Computed values

Calculations on La2TiN2S2 (P-6m2) with DFT-HSE06 yield a theoretical E$_g$ (direct) of 0.387 eV.
With DFT-r2SCAN, we obtain for SiSn (R-3m) (remark: doubtful: it includes the strain energy of another functional's geometry) an E$_f$ of 0.26 eV per atom.
Calculations on ordered GaP$_{0.125}$As$_{0.75}$Sb$_{0.125}$ (#25) with DFT-PBEsol yield an orientationally averaged effective hole mass (harmonic average) of 0.062 m₀.
Calculations on BaSrHfTiO6 (Pmm2) with GW (G0W0 from PBE) yield a theoretical band gap of 4.29 eV.
With DFT-PBE, we obtain for ordered TiSi$_{0.75}$Ge$_{0.25}$ (#10) (at p = 10 GPa) an electronic DOS in a window of about ±0.2 eV centered on the Fermi energy of 0.545 states/eV per atom.
Calculations on a sheet of SnSe with DFT (LDA) (remark: without LO-TO splitting) yield a highest-frequency Γ mode without LO–TO splitting of 199 cm^-1.
Calculations on NiCo$_4$Rh (#8) with DFT-PBE yield a min. Ni–1NN distance of 2.456 Å and a longest Ni bond length in the first coordination shell of 2.575 Å.
With AM05, we obtain for Ni₄Al₂BiSb (Pm) a theoretical band gap of 0.00 eV.
With DFT-PBEsol, we obtain for fluorite-type nickel disilicide (under uniaxial strain of -1.5% in the [001] direction) (remark: without LO-TO splitting) a highest-frequency Γ mode without LO–TO splitting of 348 cm^-1.
With DFT-PBE, we obtain for Zn$_2$As$_2$O$_7$ (zinc pyroarsenate) (#12) (fixed Zn$_2$V$_2$O$_7$ cell) a theoretical band gap of 1.55 eV.
With LDA (VWN), we obtain for fluorite zirconium dioxide a theoretical band gap of 3.28 eV. Experiment gives it a band gap of 5.8 eV (cubic fluorite, indirect).
With DFT-PBEsol, we obtain for AuPdCoFe (#47) an electronic DOS in a window of about ±0.2 eV centered on the Fermi energy of 0.862 states/eV per atom, an average electron speed at the Fermi level of 3.118 10⁵ m/s, an electron spin polarization in an energy window around E$_F$ of -67.69 % and a maximum local spin moment of 2.986 μ_B.
With DFT-PBEsol, we obtain for Na$_3$InF$_6$ (sodium hexafluoroindate) (#225) (at p = 5 GPa) (remark: without LO-TO splitting) a highest-frequency Γ mode without LO–TO splitting of 601 cm^-1.
Calculations on KCdSb (P4/nmm) (-3% biaxial strain in the (001) plane) with PET-MAD-S 1.6 (machine-learned potential) yield a lowest Γ-point phonon frequency excluding acoustic modes (imaginary reported as negative) of 51.03 cm^-1.
With SevenNet-0 (machine-learned potential), we obtain for NiCo$_4$Si$_{10}$ (#166) a lowest Γ-point phonon frequency excluding acoustic modes (imaginary reported as negative) of 35.17 cm^-1.
Calculations on ordered Hf$_{1.5}$Zr$_{0.5}$N (#74) with DFT-PBE yield a theoretical density of 11.52 g/cm³, an average nearest-neighbour interatomic distance of 2.242 Å, a cell parameter a of 6.547 Å, a lattice parameter b of 7.567 Å and a cell parameter along the c axis of 7.621 Å.